DFT results

| Compound | Space group | Method | Remark | E_mix (ref. Zr₃N₄ and Ge₃N₄, both I4̄3d) [meV/atom] |
|---|---|---|---|---|
| Ge₅N₈Zr | I4̄ | DFT-r2SCAN | doubtful: the cell and its end members may not have kept one structure | 89.60 |
| GeN₈Zr₅ | I4̄ | DFT-PBEsol | doubtful: the cell and its end members may not have kept one structure | 162.6 |